Computed values

## Rb₂TeBr₃ClI₂ (Cm, No. 8)
DFT (r2SCAN) results
hole mass (harmonic mean over directions): 1.147 m_e
shear modulus (Hill average): 4.76 GPa
Young's modulus (Hill average): 12.40 GPa
energy of mixing from Rb2TeBr4I2 and Rb2TeCl4I2 in the I4/m structure: 1.396 meV/atom
Poisson's ratio (Hill average): 0.303
longitudinal speed of sound in a polycrystal: 2.056 km/s

## RbKSe₅ (Cm, No. 8)
DFT-PBEsol results
hole mass (harmonic mean over directions): 0.439 m_e
shear modulus (Hill average): 10.79 GPa
Young's modulus (Hill average): 27.38 GPa
Poisson's ratio (Hill average): 0.269
longitudinal speed of sound in a polycrystal: 2.825 km/s

## Sr2SbSnP (P21/m)
DFT (r2SCAN) results
remark: doubtful
hole mass (harmonic mean over directions): 2.028 m_e

## InAl4AsSb4 (Imm2)
DFT-PBEsol results
hole mass (harmonic mean over directions): 0.155 m_e

## Al₄Te₄BrClI₂ (P1, No. 1)
r²SCAN+D3(BJ) results
hole mass (harmonic mean over directions): 0.660 m_e
energy of mixing from Al2Te2ClI and Al2Te2BrI in the Cm structure: 0.344 meV/atom

## HfZrS2Se2 (C2/m)
optB88-vdW results
hole mass (harmonic mean over directions): 0.675 m_e

## Ag₂In₂GeO₆ (C2/m, No. 12)
DFT (r2SCAN) results
hole mass (harmonic mean over directions): 1.694 m_e

## Cs4Na4Tl4Bi3Sb (R3m)
DFT-PBEsol results
remark: doubtful: the gap is so narrow that the bands may be inverted
hole mass (harmonic mean over directions): 0.341 m_e

## Na3Ba3SbBi2 (P-62m)
BEEF-vdW results
hole mass (harmonic mean over directions): 0.197 m_e

## Ba2SrSb2 (P-3m1)
DFT (r2SCAN) results
hole mass (harmonic mean over directions): 0.327 m_e

## Pb2Ge8SeS3Te6 (Cm)
DFT-PBEsol results
hole mass (harmonic mean over directions): 0.105 m_e
energy of mixing from PbGe4S2Te3 and PbGe4Se2Te3 in the Cm structure: 0.179 meV/atom

## rhombohedral barium titanate
DFT-PBEsol results
remark: doubtful
hole mass (harmonic mean over directions): 1.532 m_e

## Y₂TaNbO₈ (C2, No. 5)
optB88-vdW results
hole mass (harmonic mean over directions): 1.832 m_e

## Al₅As₃Sb₂ (Cm, No. 8)
MS0 results
hole mass (harmonic mean over directions): 0.374 m_e

## silicon diselenide (P4̄m2, No. 115)
r²SCAN+D3(BJ) results
remark: doubtful
hole mass (harmonic mean over directions): 0.703 m_e

## HfSn₂S₃Se₃ (R3, No. 146)
r²SCAN+D3(BJ)-ATM results
hole mass (harmonic mean over directions): 0.440 m_e